DFT results

We ran DFT-r2SCAN on Ti5Mo3Fe11 (P-6m2) and found that its density is 7.41 g/cc, its energy relative to the most stable decomposition products is 51 meV atom⁻¹, its atomisation energy per atom is 4.95 eV/atom and its electronic density of states at the Fermi level N(EF) is 0.68 per eV per atom. We ran DFT-r2SCAN on triclinic PdB₃ (P1) and found that its density is 6.18 g/cc, its energy relative to the most stable decomposition products is 55 meV atom⁻¹, its atomisation energy per atom is 5.72 eV/atom and its electronic density of states at the Fermi level N(EF) is 0.12 per eV per atom. We ran r2SCAN+rVV10 on BeGeW2Te6 (Cmmm) and found that its density is 7.61 g/cc, its energy relative to the most stable decomposition products is 252 meV atom⁻¹, its atomisation energy per atom is 3.90 eV/atom and its electronic density of states at the Fermi level N(EF) is 0.56 per eV per atom. We ran DFT-r2SCAN on tetragonal LiSc₃Ga₂H₄ (P4/mmm) and found that its density is 3.89 g/cc, its energy relative to the most stable decomposition products is 24 meV atom⁻¹, its atomisation energy per atom is 3.52 eV/atom and its electronic density of states at the Fermi level N(EF) is 0.31 per eV per atom. When tetragonal NaPdZn (P4/mmm) is calculated with DFT-r2SCAN, the density is 5.09 g/cc, the energy relative to the most stable decomposition products is 33 meV atom⁻¹, the atomisation energy per atom is 2.58 eV/atom and the electronic density of states at the Fermi level N(EF) is 0.29 per eV per atom. When monoclinic Cu₂HfO₃ (C2) is calculated with DFT-r2SCAN, the density is 8.16 g/cc, the energy relative to the most stable decomposition products is 88 meV atom⁻¹ and the atomisation energy per atom is 5.85 eV/atom. We ran r2SCAN+rVV10 on monoclinic AuAl₂TiS₅ (Pc) and found that its density is 4.42 g/cc, its energy relative to the most stable decomposition products is 48 meV atom⁻¹ and its electronic density of states at the Fermi level N(EF) is 0.12 per eV per atom. We ran r2SCAN+rVV10 on trigonal Bi₃OS₂I₃ (P31m) and found that its density is 6.42 g/cc, its energy relative to the most stable decomposition products is 155 meV atom⁻¹ and its atomisation energy per atom is 2.85 eV/atom. We ran r2SCAN+rVV10 on hexagonal MoP₂ (P6₃/mmc) (no spin) and found that its density is 5.35 g/cc and its atomisation energy per atom is 4.89 eV/atom. We ran r2SCAN+rVV10 on ScIn5S4 (P21/m) and found that its density is 4.79 g/cc, its energy relative to the most stable decomposition products is 54 meV atom⁻¹, its atomisation energy per atom is 3.83 eV/atom and its electronic density of states at the Fermi level N(EF) is 0.13 per eV per atom. We ran DFT-r2SCAN on Cs4MgTl4Sn8 (C2/m) (no spin) and found that its density is 5.71 g/cc and its atomisation energy per atom is 2.49 eV/atom. We ran DFT-r2SCAN on orthorhombic Ho₄Ga₂AlSi₂ (Amm2) and found that its density is 7.66 g/cc, its energy relative to the most stable decomposition products is 28 meV atom⁻¹ and its electronic density of states at the Fermi level N(EF) is 0.54 per eV per atom.